Calculated properties

GaIr3La4 in Pmm2, No. 25 by r²SCAN -> distance between the nearest iridium and gallium atoms 2.59 Å, distance between the nearest lanthanum and iridium atoms 2.84 Å
BaSnI6O18 in R3, No. 146 by r²SCAN -> distance between the nearest iodine and oxygen atoms 1.79 Å, distance between the nearest tin and oxygen atoms 2.03 Å, distance between the nearest barium and oxygen atoms 2.80 Å
C12H20Ca2CuN6O22 in P-1, No. 2 by r²SCAN+rVV10 -> distance between the nearest oxygen and hydrogen atoms 0.97 Å, distance between the nearest carbon and hydrogen atoms 1.08 Å, distance between the nearest carbon and oxygen atoms 1.23 Å, distance between the nearest oxygen and nitrogen atoms 1.24 Å, distance between the nearest carbon and nitrogen atoms 1.32 Å, distance between the nearest copper and oxygen atoms 1.96 Å
AgRh3Mg4 in I4/mmm, No. 139 by r²SCAN -> distance between the nearest magnesium and rhodium atoms 2.66 Å, distance between the nearest magnesium and silver atoms 2.76 Å
C18H17FO2S in P-1, No. 2 by r²SCAN+rVV10 -> distance between the nearest carbon and hydrogen atoms 1.08 Å, distance between the nearest carbon and fluorine atoms 1.35 Å, distance between the nearest carbon and oxygen atoms 1.36 Å, shortest C–C distance 1.37 Å, distance between the nearest oxygen and sulfur atoms 1.50 Å
Pt2Rh in Immm, No. 71 by r²SCAN -> shortest Pt–Pt distance 2.73 Å, shortest Rh–Rh distance 2.76 Å
Al2Rh2La in I4/mmm, No. 139 by r²SCAN -> distance between the nearest rhodium and aluminum atoms 2.51 Å, distance between the nearest lanthanum and rhodium atoms 3.18 Å
Rh2Sc3Si3 in Cmcm, No. 63 by r²SCAN -> distance between the nearest rhodium and silicon atoms 2.37 Å, distance between the nearest scandium and silicon atoms 2.76 Å
CaLa4Mg2 in R-3m by r²SCAN -> shortest La–La distance 3.32 Å, distance between the nearest lanthanum and magnesium atoms 3.37 Å, distance between the nearest calcium and magnesium atoms 3.49 Å
C30H40S2 in P-1 by r²SCAN+rVV10 -> distance between the nearest carbon and hydrogen atoms 1.08 Å, shortest C–C distance 1.36 Å, distance between the nearest carbon and sulfur atoms 1.72 Å
TmTlS2 in R-3m, No. 166 by r²SCAN+rVV10 -> distance between the nearest thulium and sulfur atoms 2.70 Å, distance between the nearest thallium and sulfur atoms 3.20 Å
Fe3LiO4 in P-1, No. 2 by r²SCAN+U -> distance between the nearest lithium and oxygen atoms 2.00 Å, distance between the nearest iron and oxygen atoms 2.06 Å
MgSc2TaN4 in P2/m by r²SCAN -> distance between the nearest tantalum and nitrogen atoms 2.12 Å, distance between the nearest magnesium and nitrogen atoms 2.20 Å, distance between the nearest scandium and nitrogen atoms 2.20 Å
Ba3CaCN4 in Pnma, No. 62 by r²SCAN -> distance between the nearest carbon and nitrogen atoms 1.23 Å, distance between the nearest calcium and nitrogen atoms 2.42 Å, distance between the nearest barium and nitrogen atoms 2.67 Å
Am3Cr4LaO12 in Pm, No. 6 by r²SCAN+U -> distance between the nearest chromium and oxygen atoms 1.97 Å, distance between the nearest americium and oxygen atoms 2.36 Å, distance between the nearest lanthanum and oxygen atoms 2.40 Å
Au5AgSi in P4/mmm, No. 123 by r²SCAN -> distance between the nearest gold and silicon atoms 2.55 Å, distance between the nearest silver and gold atoms 2.93 Å, shortest Au–Au distance 2.93 Å
La2Cu2Al in Immm by r²SCAN -> distance between the nearest copper and aluminum atoms 2.59 Å, distance between the nearest lanthanum and copper atoms 3.14 Å
NiPr2O4 in P4_2/ncm, No. 138 by r²SCAN+U -> distance between the nearest nickel and oxygen atoms 1.95 Å, distance between the nearest praseodymium and oxygen atoms 2.33 Å
V3OF11 in P21 by r²SCAN+U+rVV10 -> distance between the nearest vanadium and oxygen atoms 1.60 Å, distance between the nearest vanadium and fluorine atoms 1.73 Å
MoFrCl6 in C2/c, No. 15 by r²SCAN+U+rVV10 -> distance between the nearest molybdenum and chlorine atoms 2.34 Å, distance between the nearest francium and chlorine atoms 3.57 Å
Bi2TlCl7 in P-1, No. 2 by r²SCAN+rVV10 -> distance between the nearest bismuth and chlorine atoms 2.57 Å, distance between the nearest thallium and chlorine atoms 3.24 Å
K3NaPu2O6 in C2/c by r²SCAN+U -> distance between the nearest plutonium and oxygen atoms 2.26 Å, distance between the nearest sodium and oxygen atoms 2.52 Å, distance between the nearest potassium and oxygen atoms 2.64 Å
In4Pt3La2 in Pnma, No. 62 by r²SCAN -> distance between the nearest platinum and indium atoms 2.73 Å, distance between the nearest lanthanum and platinum atoms 2.84 Å
RhBa4AsBr2 in P2/m, No. 10 by r²SCAN+rVV10 -> distance between the nearest barium and rhodium atoms 3.05 Å, distance between the nearest barium and arsenic atoms 3.18 Å, distance between the nearest barium and bromine atoms 3.45 Å
Rh3AlSr8O16 in I-42m, No. 121 by r²SCAN -> distance between the nearest aluminum and oxygen atoms 1.90 Å, distance between the nearest rhodium and oxygen atoms 1.95 Å, distance between the nearest strontium and oxygen atoms 2.45 Å
C14H19NO2 in P21 by r²SCAN+rVV10 -> distance between the nearest hydrogen and oxygen atoms 0.99 Å, distance between the nearest hydrogen and nitrogen atoms 1.01 Å, distance between the nearest carbon and hydrogen atoms 1.08 Å, distance between the nearest carbon and oxygen atoms 1.23 Å, shortest C–C distance 1.34 Å
Rh4MgLa2Si3 in P-4m2, No. 115 by r²SCAN -> distance between the nearest rhodium and silicon atoms 2.43 Å, distance between the nearest magnesium and rhodium atoms 2.56 Å, distance between the nearest lanthanum and rhodium atoms 3.16 Å
pyrochlore Rh2Pb2O7 by r²SCAN -> distance between the nearest rhodium and oxygen atoms 1.99 Å, distance between the nearest lead and oxygen atoms 2.20 Å
Pt6RhRu2 in C2/m, No. 12 by r²SCAN -> shortest Ru–Ru distance 2.63 Å, distance between the nearest ruthenium and platinum atoms 2.68 Å, distance between the nearest rhodium and platinum atoms 2.69 Å
Ca3SbP in C2/m, No. 12 by r²SCAN+rVV10 -> distance between the nearest calcium and phosphorus atoms 2.86 Å, distance between the nearest calcium and antimony atoms 3.11 Å
ScPSe3S in P-1, No. 2 by r²SCAN+rVV10 -> distance between the nearest phosphorus and sulfur atoms 2.06 Å, distance between the nearest phosphorus and selenium atoms 2.17 Å, distance between the nearest scandium and sulfur atoms 2.67 Å
SrCaN in P21/m by r²SCAN+rVV10 -> distance between the nearest calcium and nitrogen atoms 2.42 Å, distance between the nearest strontium and nitrogen atoms 2.58 Å